PBE0-D3(BJ) gives gaseous Ru(C2H4)(CO)4 a μ of 1.25 D, an ε_HOMO of -6.77 eV, a calculated HOMO-LUMO energy gap of 5.33 eV, a zero-point energy (ZPE) of 230.8 kJ mol⁻¹, a standard entropy S° at 298 K of 456 J/(mol K) and a harmonic vibrational frequency of the most intense IR band of 2122 cm⁻¹.

ωB97M-V without VV10//ωB97X-D3(BJ) gives gaseous B(SH)3 (name: tris(sulfanyl)borane) a molecular dipole moment of 0.00 D.

ωB97X-D3(BJ) predicts that gaseous MoOCl4 has a molecular dipole moment of 0.01 D.

PBE0-D3(BJ) gives gaseous [PbF2]2 a μ of 0.03 D, an ε_HOMO of -8.81 eV, a calculated HOMO-LUMO energy gap of 6.79 eV, a zero-point energy (ZPE) of 18.1 kJ mol⁻¹, a standard entropy S° at 298 K of 417 J/(mol K) and a harmonic vibrational frequency of the most intense IR band of 374 cm⁻¹.

ωB97M-V without VV10//ωB97X-D3(BJ) predicts that gaseous C2H5 (name: ethyl radical) has a molecular dipole moment of 0.32 D.

ωB97M-V without VV10//ωB97X-D3(BJ) gives gaseous SiF3(OiPr) (name: trifluoro(isopropoxy)silane) a molecular dipole moment of 2.82 D.

PBE0-D3(BJ) predicts that gaseous [InH]2 has a μ of 0.00 D, an ε_HOMO of -5.40 eV, a calculated HOMO-LUMO energy gap of 3.10 eV, a zero-point energy (ZPE) of 25.4 kJ mol⁻¹, a standard entropy S° at 298 K of 292 J/(mol K) and a harmonic vibrational frequency of the most intense IR band of 1011 cm⁻¹.

ωB97M-V without VV10//ωB97X-D3(BJ) predicts that gaseous BHMeCl (name: chloro(methyl)borane) has a molecular dipole moment of 1.34 D.

PBE0-D3(BJ) gives gaseous Si(nBu)F3 a μ of 2.78 D, an ε_HOMO of -9.17 eV, a calculated HOMO-LUMO energy gap of 8.87 eV, a zero-point energy (ZPE) of 347.2 kJ mol⁻¹, a standard entropy S° at 298 K of 409 J/(mol K) and a harmonic vibrational frequency of the most intense IR band of 963 cm⁻¹.

PBE0-D3(BJ) predicts that gaseous SiCl2(OMe2) has a μ of 5.27 D, an ε_HOMO of -6.57 eV, a calculated HOMO-LUMO energy gap of 5.90 eV, a zero-point energy (ZPE) of 224.4 kJ mol⁻¹, a standard entropy S° at 298 K of 396 J/(mol K) and a harmonic vibrational frequency of the most intense IR band of 455 cm⁻¹.

PBE0-D3(BJ) predicts that gaseous AlH3(N(CH3)3) has a permanent dipole moment of 5.14 D, an ε_HOMO of -7.35 eV, a calculated HOMO–LUMO energy gap of 6.91 eV, a zero-point energy (ZPE) of 377.9 kJ mol⁻¹ and a standard entropy S° at 298 K of 344 J/(mol K).

ωB97M-V without VV10//ωB97X-D3(BJ) predicts that gaseous CF3OCHF2 (name: difluoromethyl trifluoromethyl ether) has a molecular dipole moment of 1.30 D and an electronic contribution to the mean static polarizability of 5.40 Å³.